Computed values

PBEsol predicts that MgCuP (space group P6_3mc) has an elastic Debye temperature θD of 427.5 K.
PBEsol gives YZn3Ru2 (space group Cmmm) an elastic Debye temperature θD of 345.7 K.
MACE-MPA-0 (machine-learned potential) predicts that Al2Si2O7 (space group C2/m) has an elastic Debye temperature θD of 667.4 K.
HSE06 predicts that MgNiGa (space group I4mm) has an elastic Debye temperature θD of 403.2 K.
PBEsol gives CaAg2Te2 (space group P-3m1) an elastic Debye temperature θD of 168.5 K.
PBEsol gives CsAg3Br4 (space group Pm-3m) an elastic Debye temperature θD of 137.4 K.
BEEF-vdW gives In4GaPAs4 (space group Imm2) an elastic Debye temperature θD of 252.1 K.
PBEsol predicts that Al2B4N5As (space group R3) has an elastic Debye temperature θD of 898.2 K.
PBEsol gives ZrAu3 (space group I4/mmm) an elastic Debye temperature θD of 211.0 K.
PBEsol predicts that IrWO5 (space group Amm2) has an elastic Debye temperature θD of 467.8 K.
PBEsol predicts that Ca4MgSe5 (space group R-3m) has an elastic Debye temperature θD of 336.9 K.
PBEsol gives Mo5RuAgAl (space group Pmm2) an elastic Debye temperature θD of 438.8 K.